Simulation summary

| Compound | Space group | Case | Method | Remark | Result |
|---|---|---|---|---|---|
| Sc2SeS2 | Fddd | - | HSE | - | calculated Eg (direct) 1.60 eV |
| Li2BaMg10 | Fmmm | - | r2SCAN with the coupling to phonons | - | electronic heat capacity coefficient calculated with r2SCAN, after any correction for spin-orbit interaction 25.61 mJ/(mol K²) |
| In3AsS2 | Immm | - | r2SCAN+rVV10 | - | B0 71 GPa |
| Cu2Sc | Imma | - | r²SCAN | - | ρ 6.22 g/cm³; decomposition energy ΔEd (compound minus competing phases) 20 meV/atom; cohesive energy per atom 4.16 eV atom⁻¹; electronic density of states at the Fermi level N(EF) 0.69 per eV per atom |
| 2H-tungsten(IV) selenide | - | - | HSE06, with r2SCAN's spin-orbit correction | - | calculated photodiode band gap 1.42 eV |
| SnIn2ZnP4 | I-4 | temperature: 600, bands: hse06, carriers: holes, doping: 19 | derived from AMSET without the carriers' screening of phonons (r2SCAN's bands fitted to HSE06's, with spin-orbit coupling), and from the phonons' Boltzmann equation (r2SCAN) | - | peak p-type ZT at 600 K with the lattice thermal conductivity scaled from 300 K 0.132 |
| (0001)-oriented SnCa3Se4 surface | R-3m | - | r2SCAN+rVV10 | may be polar | γ_surf 1.77 J/m2 |
| Cd2MgTe3 | Cc | - | r2SCAN+rVV10 | - | BTE-calculated LTC along the a axis at 300 K using r2SCAN 3.65 W/mK; b-axis lattice thermal conductivity at 300 K from the Boltzmann transport equation with r2SCAN 3.30 W/mK; κL along c at 300 K (r2SCAN-BTE) 3.57 W/mK; phonon mean free path at which the normalized cumulative κL reaches 0.5 (BTE with r2SCAN, T = 300 K) 171.4 nm; r2SCAN-BTE orientationally averaged lattice thermal conductivity at 300 K in the isotopically pure limit 3.52 W/mK; four-phonon (4ph) share of scattering among the phonons responsible for heat transport at 300 K from the Peierls–Boltzmann equation in r2SCAN 25.7 % |
| (0 0 1)-oriented Co6FeMn surface | P4/mmm | - | r²SCAN | - | γ_surf 2.39 J/m2 |
| Nb3Ba2KO9 | P-3m1 | - | r²SCAN | - | difference in %R between polarizations (λ = 633 nm) 0 points; CIELAB a* − b* 60.7 |
| (1 0 2)-oriented Cd2SiTe4 surface | I-4 | - | r2SCAN+rVV10 | - | γ_surf 0.51 J/m2 |
| Pb3CrO6 | Cmc21 | - | r2SCAN+U | - | calculated Eg (direct) 1.65 eV |
| (12-38)-oriented In4ScLi3 surface | R-3m | - | r²SCAN | - | work function Φ 3.79 eV |
| β-Y2Si2O7 | C2/m | - | HSE | - | calculated energy gap 6.60 eV |
| OsMg3O6 | R-3 | - | r²SCAN | - | V/N 10.8 Å3/atom |
| Mg6SiO8 | Fm-3m | - | HSE | - | formation enthalpy -2.82 eV atom⁻¹ |